1. ordinary Hf-O bond near the o-phase Hf₀.₅Zr₀.₅O₂(100)/a-Al₂O₃ interface, 0.0 Å into the amorphous Al2O3 from interface 1, total charge 0, reaction: among the atoms of Hf-O + H2O, a step that breaks Al-O, Al-O, Al-O and O-H and forms Zr-O, Hf-O, Al-O, Al-O, Al-O and O-H: HISS (remark: one path at one site in one model; a more direct path may be much lower; more than one step, with one saddle converged; not checked against measurements) relative energy of the transition state (zero: separated neutral site and H₂O gas molecule) 1.08 eV
2. ordinary bond between two As atoms in the near-interface region of Al₂O₃ on (001)-oriented, As-terminated GaAs, 1.5 Å into the GaAs from interface 2, the lower As-terminated (001) face of GaAs against Al2O3, total charge 0, reaction: As-As + H2O → As-OH + H-As: HSE06 hybrid DFT (remark: one path at one site in one model; may include a change elsewhere in the stack; not checked against measurements) relative energy of the transition state (zero: separated neutral site and H₂O gas molecule) 1.69 eV, EFS − E(site⁰) − E(H₂O, gas) 0.15 eV